First-principles data

formula & symmetry & system & method & remark & result \\
\hline
gas-phase reaction Hf(MeCp)(OH)3 → Hf(MeCp)(OH)2 + OH & - & - & PBE0-D3(BJ) & not checked against measurements & bond dissociation enthalpy at 298 K 499.2 kJ/mol; reaction entropy at 298 K and 1 bar 157 J/(mol K) \\
(100) silicon with a 2×1 dimer reconstruction and every dimer atom singly F-terminated & - & etch step (*Si)2(*SiF)Si• + Br2(g) → (*Si)2(*SiF)SiBr + Br(g) (the dangling bond taking Br from Br2), cell area 1.18 nm² & r2SCAN+rVV10 & its k-points omit Γ, so the gap may be too wide & highest occupied level of the slab (before the step, relative to vacuum) -6.46 eV; lowest unoccupied level of the slab (before the step, relative to vacuum) -5.38 eV \\
N dangling bond (backed by two Si) near the interface of Si3N4 on Si(001) & - & 0.4 Å into the Si from interface 1, total charge 0, reaction: N• + H2 → N-H + H & DFT (r2SCAN) & one path at one site in one model; the released atom ends up bonded, not free; the reactants have a lower arrangement; only H's modes are counted; not checked against measurements & zero-point correction to the forward barrier (with hydrogen) -0.038 eV; zero-point correction to the forward barrier (with deuterium) -0.027 eV; zero-point correction to the reverse barrier (with hydrogen) -0.143 eV; zero-point correction to the reverse barrier (with deuterium) -0.101 eV; zero-point correction to the reaction energy (with hydrogen) 0.105 eV; zero-point correction to the reaction energy (with deuterium) 0.074 eV \\
Li/B co-substituted wurtzite ZnO with cation-site fractions of 25% Li and 25% B & - & zero pressure, one Zn24Li12B12O48 SQS & hybrid DFT (HSE06) & not checked against measurements & lattice constant a 3.094 Å; lattice constant c 4.977 Å \\
non-crystalline InGaZnO4 & - & Ga atom (bonded to 4 O; 3.87 Å from the defect) at interstitial H (charge +1; as a hydroxyl; nearest metals Zn at 2.3 Å, Zn at 2.4 Å, Zn at 2.5 Å, In at 2.5 Å and In at 2.7 Å) & DFT (r2SCAN) & not checked against measurements; a learned potential made the glass; without the cell's charged background, about 0.2 eV higher per unit of positive charge; with the core hole its sign may differ & initial-state Ga 1s binding-energy shift (relative to its element's mean in the defect-free film) -0.40 eV; initial-state Ga 1s binding-energy shift (relative to the same atom without the defect) 0.01 eV \\
amorphous Si3N4 with 4.3 NH2 and 4.3 NH per nm² & - & reaction Hf(NMe2)4 → HfC8H24N4* (in which the surface's N-Si bond parts; Hf(NMe2)4 = tetrakis(dimethylamido)hafnium), 1.16 nm² cell, gas at 10 Pa & transition-state theory on r2SCAN+rVV10 & this method missed its lab check on sticking probabilities; its edge-sharing tetrahedra may be unusually reactive; one patch of a glass that a learned potential made; other bonds change too; the adsorbed molecule has a nearly broken bond; the slab has a lower form; with estimated vibrations & log10 of the net rate per site in s⁻¹, ignoring competing reactions (150 °C) -8.4; log10 of the net rate per site in s⁻¹, ignoring competing reactions (250 °C) -8.1; log10 of the net rate per site in s⁻¹, ignoring competing reactions (350 °C) -7.8; log10 of the net rate per site in s⁻¹, ignoring competing reactions (450 °C) -7.7 \\
polar orthorhombic (Pca21) Hf0.5Zr0.5O2 with Be on 3.12% of the cation sites and compensating vacancies on 1.56% of the O sites & - & stress-free, one quasi-random Zr16Hf15BeO63 cell & r2SCAN+rVV10 & - & effective coordination number of Be 3.0; mean bond length of Be 1.564 Å; effective coordination number of Hf 6.7; mean bond length of Hf 2.127 Å; effective coordination number of Zr 6.6; mean bond length of Zr 2.142 Å \\
the reaction SiClN(C(CH3)(NCH(CH3)2))(CH(CH3)2)* → SiN(C(CH3)(NCH(CH3)2))(CH(CH3)2)* + Cl* on Co/Si-terminated CoSi(100) & - & - & rev-vdW-DF2 & this method missed its lab check & activation barrier from the adsorbed reactant 0.32 eV \\
adsorbed Co cluster of size n = 5 on Cu(100) & - & most stable configuration found, no reaction with the surface & RPBE & the same calculation in r2SCAN+rVV10 missed its lab check & binding energy per atom against isolated adatoms (positive if bound) 0.73 eV; energy to detach one atom as an isolated adatom 0.90 eV; energy per atom relative to the bulk metal 1.01 eV; binding energy per atom against free atoms (positive if bound) 3.34 eV; energy to split into adsorbed clusters of 3 and 2 atoms 1.52 eV \\
CuAl2 (copper dialuminide) & I4/mcm & O hopping between interstitial positions, at the highest-energy saddle point for 3D diffusion, O coordinated by 2 Al and 2 Cu & DFT (r2SCAN) & - & shortest O-Al distance 1.74 Å; shortest O-Cu distance 2.21 Å; distance of O from the nearest ideal Al site 1.43 Å; length of O's hop 4.24 Å \\
non-crystalline In–Ga–Zn oxide with [In]:[Ga]:[Zn] = 2:1:3 & - & O atom (bonded to 4 In; 3.76 Å from the defect) at an O vacancy holding two H (charge 0; as two H on metals; the missing O was bonded to 1 In and 2 Zn; nearest metals Zn at 2.2 Å, In at 2.2 Å, Zn at 2.4 Å, In at 2.9 Å and Zn at 3.2 Å) & DFT (r2SCAN) & such values missed their lab check; a learned potential made the glass & quadrupole coupling C_Q of ¹⁷O -1.77 MHz; field-gradient asymmetry η 0.56 \\
monoclinic HfO2(010) between W(110) electrodes & - & W atom (bonded to 10 W at 2.64 to 3.26 Å and 2 Hf at 3.27 to 3.60 Å; in the electrode's outer plane) in a stack & r2SCAN ΔSCF & atoms' shifts narrowly missed their lab check; one small model of the interface & core-level W 4f7/2 binding energy (from the Fermi level, calibrated to one measured line) 31.02 eV; core-level W 4f binding-energy shift (relative to the mean line inside the electrode) -0.01 eV \\
Mo (molybdenum) & Im-3m & substitutional Mn on the Mo site at the 1/2⟨111⟩ edge dislocation, b = 1/2⟨111⟩, line direction ⟨112⟩, slip plane (110), defect spacing of 7.7 Å along the line & RPBE on PBEsol geometries & the same calculation in r2SCAN missed its lab check in other metals & binding energy to the dislocation (positive if they attract) 0.80 eV \\
non-crystalline In–Ga–Zn oxide with [In]:[Ga]:[Zn] = 10:1:1 & - & O atom (bonded to 3 In; 2.77 Å from the defect) at an O vacancy holding one H (charge -1; as H on metal; the missing O was bonded to 3 In; nearest metals In at 2.1 Å, In at 2.2 Å, In at 2.4 Å, Ga at 2.9 Å and In at 3.5 Å) & LAK on r2SCAN geometries & such values missed their lab check; a learned potential made the glass; it may ionize in a larger cell; metals trap two of the electrons, and in HSE06 such forms are almost never as stable as charge +1; includes a lasting rearrangement of the glass & quadrupole coupling C_Q of ¹⁷O 4.98 MHz \\
non-crystalline In–Ga–Zn oxide with [In]:[Ga]:[Zn] = 3:1:1 & - & O atom (bonded to 2 In and 2 Zn; 3.07 Å from the defect) at an O vacancy holding one H (charge +1; as H on metal; the missing O was bonded to 2 In, 1 Ga and 1 Zn; nearest metals Ga at 1.9 Å, In at 2.4 Å, In at 2.5 Å, Zn at 2.6 Å and In at 3.4 Å) & DFT (r2SCAN) & not checked against measurements; a learned potential made the glass; without the cell's charged background, about 0.2 eV higher per unit of positive charge; with the core hole its sign may differ & initial-state O 1s binding-energy shift (relative to its element's mean in the defect-free film) 0.13 eV; initial-state O 1s binding-energy shift (relative to the same atom without the defect) 0.14 eV \\
alpha-Al2O3 & R-3c & P on O's site, in its lowest form at each charge & hybrid DFT (HSE06) & not checked against measurements & lowest principal value of the elastic dipole (positive if it expands the crystal) (charge +1, Fermi level at the valence band top) 13.4 eV; middle principal value of the elastic dipole (positive if it expands the crystal) (charge +1, Fermi level at the valence band top) 25.0 eV; highest principal value of the elastic dipole (positive if it expands the crystal) (charge +1, Fermi level at the valence band top) 39.4 eV \\
gaseous Nb(NtBu)F & - & name: (tert-butylimido)fluoroniobium & ωB97X-D3(BJ) & - & zero-point energy 3.503 eV \\
bare Rh(111) slab & - & B atom (in B2H5; bonded to 3 H and B, and to 2 Rh of the surface; one of 2 alike) of reacted B2H6 (split into B2H5 (on Rh) and H (on Rh)), adsorbate coverage of 1.01 per nm² & r2SCAN ΔSCF on r2SCAN+rVV10 geometries & its lab check passed, but had no case like this; other products may be lower & core-level B 1s binding energy (from the Fermi level, calibrated to one measured line) 188.93 eV \\
aqueous conversion of [Ta(C2H3O2)(OH)4(H2O)] (octahedral, singlet, ligand bound by 1 carboxyl O) to [TaO(C2H3O2)(OH)2(H2O)] (octahedral, singlet, ligand bound by 2 carboxyl O) & - & balanced by liquid water; ligand, in any protonation state: acetate & LC-ωPBE-D3(BJ)/SMD//B3LYP-D4 with no outer waters & not checked against measurements & standard Gibbs energy change at 25 °C 16.5 kJ/mol \\
amorphous oxide of Ga and Zn in the atomic ratio 5:1 & - & O atom (bonded to 3 Ga at 1.87 to 1.89 Å), quenched structure 1, no defects & DFT (r2SCAN) & such values missed their lab check; a learned potential made the glass & quadrupole coupling C_Q of ¹⁷O 6.32 MHz; field-gradient asymmetry η 0.34 \\
GaP (gallium monophosphide) & - & B dopant on a P site (B_P), chemical potentials referenced to the elemental phases & r2SCAN with HSE06 band edges & not checked against measurements & formation energy with Fermi level in mid gap 2.43 eV; most stable charge with Fermi level in mid gap -2 e \\
MgO (magnesium monoxide) & - & As dopant on an O site (As_O), neutral charge state, 1 unpaired electron, defect concentration 1 × 10²⁰ cm⁻³ & PBEsol (partly with r2SCAN force constants) + T-matrix and Boltzmann transport & the same calculation in r2SCAN missed its lab check; leaves out scattering by the defect's spin or reorientation; sensitive to a small gap between the defect's levels & reduction of the lattice thermal conductivity at 300 K 41 %; added thermal resistivity at 300 K 13 m K/kW \\
monoclinic ZrO2 (P21/c) & - & epitaxially strained to the (011) plane of the polar phase at -2% biaxial strain, in its own lowest-energy orientation & r2SCAN+rVV10 & - & mean Bader charge of Zr 2.69 e; mean Bader charge of O -1.34 e \\
the aqueous conversion of [Mn(C6H5O7)(H2O)4]⁻ (octahedral, sextet, ligand bound by 2 carboxyl O, protonated at alcohol O) to [Mn(C6H5O7)(H2O)2]⁻ (trigonal bipyramidal, sextet, ligand bound by 1 alcohol OH and 2 carboxyl O, protonated at coordinated alcohol O) & - & balanced by liquid water; ligand, in any protonation state: citrate & r2SCAN-D4/SMD//B3LYP-D4 with no outer waters & not checked against measurements & standard Gibbs energy change at 25 °C -2.9 kJ/mol \\